Calculated properties

Calculations on zirconium atom replacing tungsten in a free-standing 2H-WSe2 monolayer with HSE06 hybrid DFT (remark: the spin is unsure; such sites, shapes and spins missed their lab check) yield a net spin moment (charge +1) of 3 μB and a net spin moment (charge 0) of 2 μB.

Calculations on the gas-phase electron-impact dissociative ionization AlCl(SH) + e⁻ → SH⁺ + AlCl + 2e⁻ with r2SCAN-D4//ωB97X-D3(BJ) (remark: not checked against measurements) yield a thermochemical threshold energy at 0 K of 12.67 eV.

With optB88-vdW//rev-vdW-DF2, we obtain for the reaction Ti(C2H5)F3* + H* → TiF3* + C2H6* on Al-terminated Al3Ti(110) (remark: the same calculation in rev-vdW-DF2 missed its lab check) an activation barrier from the separately adsorbed reactants of 0.75 eV.

With r2SCAN+rVV10, we obtain for a top Mg atom (originally bonded to 5 O) carrying 1 OCH3 (the surface has 1 H on its O atoms) on MgO(100) at zero adsorbate coverage (1.41 nm² surface cell) (remark: a state may be metastable) a Bader charge of the Mg atom of 1.76 e, a total Bader charge of the ligands of -0.91 e, an outward displacement of the Mg atom of 0.30 Å, a length of the Mg atom's shortest bond to the surface of 2.14 Å and a number of the Mg atom's remaining bonds to the surface of 5.

With r2SCAN meta-GGA, we obtain for the point defect Li(i) in 3C-carborundum (in the q = +1 charge state) a distance from Li to C (the 4 nearest C) of 1.89 Å, a stretching force constant between Li and C (the 4 nearest C) of 5.1 eV/Å², a distance from Li to Si (the 6 nearest Si) of 2.26 Å and a stretching force constant between Li and Si (the 6 nearest Si) of 4.9 eV/Å².

Calculations on the F(i)-Al(Si) complex in alpha-quartz silicon dioxide [P3221, #154] (charge -1, spin 1/2, about C1 symmetry, nucleus: Al with 4 O at 1.70 to 1.83 Å, part of the defect, 1.83 Å from the atom with the most spin) with HSE06 hybrid DFT yield a quadrupole coupling eQVzz/h of ²⁷Al of 11.8 MHz, a field-gradient asymmetry η of 0.32, a net spin on the atom (in its Voronoi cell) of -0.002 electrons, a net s spin on the atom (in its PAW sphere) of -0.001 electrons and a net p spin on the atom (in its PAW sphere) of -0.002 electrons.

Calculations on Hf0.5Zr0.5O2 in the monoclinic P21/c phase, Al substituting on 12.5% of cation sites and F on 6.25% of anion sites (zero pressure, one Hf14Zr14Al4O60F4 SQS) with GGA-PBEsol yield a mean static permittivity (at fixed strain) of 18.5, a lowest principal static permittivity (at fixed strain) of 15.6, a middle principal static permittivity (at fixed strain) of 19.1 and a highest principal static permittivity (at fixed strain) of 20.7.

With HSE06 on r2SCAN geometries, we obtain for an O atom (neighbours Zn at 1.94 Å (which has 4 O), Zn at 1.94 Å (4 O), Zn at 2.02 Å (4 O), In at 2.22 Å (4 O); 2.97 Å from the defect) at an O vacancy (charge +1; the missing O was bonded to 1 In and 3 Zn; nearest metals In at 1.8 Å, Zn at 2.2 Å, Zn at 2.4 Å, Zn at 2.5 Å and Ga at 3.5 Å) in amorphous InGaZnO4 (cooled at 270 K/ps) (remark: not checked against measurements; a learned potential made the glass; it may ionize in a larger cell; this form is never the stable one in HSE06) an isotropic ¹⁷O hyperfine coupling of -98.0 MHz, a principal ¹⁷O hyperfine value (smallest in size) of -80.0 MHz, a principal ¹⁷O hyperfine value (middle in size) of -80.0 MHz and a principal ¹⁷O hyperfine value (largest in size) of -134 MHz.

Calculations on the reaction Ru(EtCp)2* + H* → Ru(EtCp)* + EtCpH* on Ru(10-15) (EtCpH: 1-ethylcyclopentadiene) with RPBE//rev-vdW-DF2 (remark: the saddle is only one stage's, and another may be higher; DFT didn't follow the whole path) yield an activation barrier from the separately adsorbed reactants of 0.99 eV.

Calculations on an isolated slab with 12 metal-atom layers built from bulk ferroelectric Pca21 Hf0.5Zr0.5O2 in the (001) orientation (adsorbate-free, polar axis c, Hf and Zr ordered in alternate layers, +/− faces defined by the as-cleaved polarization) with r2SCAN+rVV10 (remark: this method missed its lab check; the film left that phase as it relaxed, and what it became depends on the search) yield a change from the bulk in the spacing between cation layers 7 and 8 (counted from the polarization's positive face) of 4.6 %, a change from the bulk in the spacing between cation layers 8 and 9 (counted from the polarization's positive face) of 4.1 %, a change from the bulk in the spacing between cation layers 9 and 10 (counted from the polarization's positive face) of 4.4 %, a change from the bulk in the spacing between cation layers 10 and 11 (counted from the polarization's positive face) of 4.1 % and a change from the bulk in the spacing between cation layers 11 and 12 (counted from the polarization's positive face) of 5.1 %.

Calculations on the reaction iPr-amd* → CH3CH(CH3)NCCH3* + CH3CH(CH3)N* on Al-terminated θ-CuAl2(001) (iPr-amd: N,N'-diisopropylacetamidinate) with harmonic transition-state theory on RPBE//rev-vdW-DF2 yield a log10 of the forward rate constant in s⁻¹ (200 °C) of 5.6, a log10 of the forward rate constant in s⁻¹ (300 °C) of 6.7, a log10 of the forward rate constant in s⁻¹ (400 °C) of 7.5 and a log10 of the backward rate constant in s⁻¹ (300 °C, per site at unit coverages) of -2.2.

With ωB97M-V//ωB97X-D3(BJ), we obtain for the dissociation of NbF2⁻ into NbF⁻ and F in the gas phase (remark: not checked against measurements; a ground state's spin is unsure) a dissociation energy at 0 K of 6.77 eV.

Calculations on the gas-phase reaction ZrF4(NHMe2) → ZrF4 + HNMe2 with CCSD(T)//PBE0-D3(BJ) (remark: not checked against measurements) yield a bond dissociation enthalpy at 298 K of 115.7 kJ/mol.

With vdW-DF2, we obtain for NMe3 adsorbed on Ir(111), with a quarter layer of O in fcc hollows (2×2) (molecular adsorption, coverage 0.98 nm⁻²) (remark: not checked against measurements) an adsorption energy (negative if bound) of -1.05 eV.

With DFT-LDA, we obtain for a 5-layer stack of BN in Ab Bc Cb Bc Ab stacking (stacking listed bottom to top, anions in uppercase) (remark: not checked against measurements) a mean electrostatic potential at layer 2's atoms minus layer 1's (from the bottom) of 161.1 mV, a mean electrostatic potential at layer 3's atoms minus layer 2's (from the bottom) of 4.1 mV, a mean electrostatic potential at layer 4's atoms minus layer 3's (from the bottom) of -4.1 mV and a mean electrostatic potential at layer 5's atoms minus layer 4's (from the bottom) of -161.1 mV.

Calculations on Cl on the Al site at the coincidence interface between IrAl(110) and Ta-terminated TaN(0001) in the WC structure (one solute atom per 1.14 nm², with TaN strained -0.4% and -4.2% to fit a 9:16 surface-cell match at 5.9° rotation) with r2SCAN meta-GGA (remark: this method missed its lab check; an idealized interface, with no sites tried inside the TaN; the host has moments that may be an artifact; the conductor would break within itself first) yield a Rice-Wang change in the work of separation per solute atom (negative if embrittling) (solute on the TaN fracture surface) of -3.43 eV and a change in the work of separation per area (solute on the TaN fracture surface) of -0.48 J/m².

With optB88-vdW//r2SCAN+rVV10, we obtain for the reaction [C5H14NSi]* + Hf(NMe2)4 → NMe2* + [C5H14NSi]Hf(NMe2)3* (Hf(NMe2)4 = tetrakis(dimethylamido)hafnium) at a full inhibitor layer of (dimethylamino)trimethylsilane (bound by SiMe3(NMe2) → SiC5H14N* + ½ H2; 2.0 per nm²) on clean W(110) surface (1.48 nm² supercell) (remark: not checked against measurements) a transition-state energy (relative to the separated reactants) of 1.67 eV, an activation barrier (from the adsorbed state) of 2.56 eV and a reaction energy (from the separated reactants to the adsorbed products) of 0.10 eV.

With r2SCAN+rVV10, we obtain for a Cl atom (in Cl2OP; bonded to P) of reacted POCl3 (split into Cl2OP (on Cu) and Cl (on Cu)) on clean Cu(111) surface (coverage = 1.14/nm2) (remark: other products may be lower) a bond length Cl-P of 2.05 Å and a height above the adsorbate-free surface's top heavy atom of 3.7 Å.

With r2SCAN + spin-orbit coupling, we obtain for LiIrAl2 [Fm-3m] (remark: not checked against measurements) an electron-phonon coupling constant λ of 0.481, a transport electron-phonon coupling constant λ_tr of 0.479 and a logarithmic average phonon energy ω_log of 17.2 meV.

Calculations on one added water molecule (whole or as two hydroxyls) in amorphous In-Ga-Zn oxide (In:Ga:Zn = 3:1:1) (at a site beside a void where it rests at charge 0 as two hydroxyls, with O bonded to In at 2.15 Å, In at 2.18 Å, Zn at 2.24 Å, and O bonded to In at 2.12 Å, In at 2.29 Å, Fermi level at the conduction band minimum, against water vapour) with HSE06 hybrid DFT (remark: a learned potential made the glass; not checked against measurements, and a related check on crystals missed; without dispersion; one site in one model) yield a formation energy (charge 0) of -1.14 eV.

Calculations on the reaction H2O(g) → OH* + H* (dissociative adsorption; OH goes to the Si atom and H to the Ge atom) at neighbouring atoms of two dimers in one row (bare Si and bare Ge) on clean silicon (001) surface with a 2×1 reconstruction (2.36 nm² surface cell) with r2SCAN+rVV10 (remark: the adsorbed state is at another site) yield a zero-point correction to the activation barrier (from the adsorbed state) of -0.15 eV and a zero-point correction to the adsorption energy before reaction of 0.11 eV.

Calculations on a free-standing (11-20)-cut membrane of corundum-structured Al2O3 (R-3c) comprising 3 cationic layers (bare slab, Miller indices for a 4.8 × 4.8 × 13.0 Å cell) with r2SCAN+rVV10 (remark: the same calculation in HSE06 missed its lab check; it may have no barrier to the lower form; only metastable; the k-mesh can miss a band edge) yield an ionisation energy (from the bulk band edge, mean of both faces) of 8.93 eV.

Calculations on TiO2:Ta (anatase, 4 Ta in place of Ti plus 1 vacant Ti site per 16 f.u.) (lowest-energy configuration found, relaxed to zero stress, space group C2, parent anatase axes with a ≤ b, single domain at 0 K and constant strain) with DFT-LDA (remark: the same calculation in r2SCAN+rVV10 missed its lab check; functionals disagree on whether it's polar; the cell is polar, so this may be a frozen ferroelectric's response) yield a permittivity between fields of ±1 MV/cm (along b) of 66.3, a polarization induced by 1 MV/cm (along b, in the stiffer sense) of 5.78 μC/cm², an energy density stored at 1 MV/cm (along b, in the stiffer sense) of 2.77 J/cm³, a polarization induced by 1 MV/cm (along b, in the softer sense) of 5.78 μC/cm² and an energy density stored at 1 MV/cm (along b, in the softer sense) of 2.78 J/cm³.

With HSE06//r2SCAN+rVV10, we obtain for fluorine-modified β-Si3N4(10-10), obtained from the clean surface by replacing 0.8 N/nm² with 3 F apiece (1.32 nm² surface cell) (remark: a rebuilt layer, which a real surface needn't reach) a highest occupied level of the slab's upper half (relative to vacuum) of -7.21 eV and a lowest unoccupied level of the slab's upper half (relative to vacuum) of -2.87 eV.

With r2SCAN+rVV10//rev-vdW-DF2, we obtain for PF/β-Mo2N(001) (mixed Mo/N termination) (remark: the same calculation in rev-vdW-DF2 missed its lab check; some starts fell apart, so it may be short-lived) a formation energy (against HF(g), PH3(g) and H2(g)) of -2.85 eV.

With harmonic transition-state theory on r2SCAN+rVV10//rev-vdW-DF2, we obtain for the reaction Si2H6* → 2 SiH3* on Si-terminated CoSi2(111) precovered with 3.6 CO per nm² (surface cell area 1.12 nm²) (remark: the same calculation in rev-vdW-DF2 missed its lab check on clean surfaces' barriers) a log10 of the forward rate constant in s⁻¹ (200 °C) of -1.3, a log10 of the forward rate constant in s⁻¹ (300 °C) of 0.9, a log10 of the forward rate constant in s⁻¹ (400 °C) of 2.5, a log10 of the backward rate constant in s⁻¹ (300 °C, per site at unit coverages) of -7.9 and a log10 of the reaction probability per collision from the gas (300 °C, if the layer doesn't block it) of -11.2.

With r2SCAN meta-GGA, we obtain for an isolated 2.23 nm thick (110) slab of nickel monoaluminide [Pm-3m, #221] (11-atomic-layer-thick film) (remark: this method missed its lab check on elements' work functions) a work function of 4.83 eV.

Calculations on the gas-phase dissociation GeCl3(NEtMe)⁻ → GeCl2(NEtMe)⁻ + Cl with ωB97M-V//ωB97X-D3(BJ) (remark: not checked against measurements) yield a dissociation energy at 0 K of 2.10 eV.

Calculations on a rutile TiO2/SnO2 (110) superlattice (3 and 1 cation planes in turn, stress-free, space group P1, the ideal rutile cell's axes a ≤ b) with PBEsol on r2SCAN+rVV10 geometries (remark: this method missed its lab check; the rutile cell can't hold a distortion that may lower it) yield an optical permittivity along a of 6.06, an optical permittivity along b of 6.01 and an optical permittivity along c of 7.42.

With LAK, we obtain for Mo on Hf's site in a stack of monoclinic HfO2(010) between Mo(110) electrodes with 5.6 more O per nm² (in the m-HfO2 dielectric, 3.2 Å from the terminating plane of the electrode at interface 1, first shell of 7 O, density per area 9.4×10¹³ cm⁻²) (remark: one site in one model; only its sign was checked against measurements) a shift of the electron barrier (positive if the effective work function rises) of 0.04 eV.

With ωB97M-V//ωB97X-D3(BJ), we obtain for the dissociation of CH2CHO⁻ into C2H3⁻ and O in the gas phase (parent molecule: vinoxy radical) (remark: not checked against measurements) a dissociation energy at 0 K of 6.59 eV.

Calculations on H_i in an amorphous-SiO2 stack bounded by Ru(0001) electrodes, with 1.1 more O atoms per nm² (1.1 Å from the outermost electrode layer at interface 1, areal density 10.5×10¹³ cm⁻²) with HSE06 hybrid DFT (remark: one site in one model; run without spin; not checked against measurements) yield a formation energy at the electrode's Fermi level (against H2 molecules) of -0.75 eV.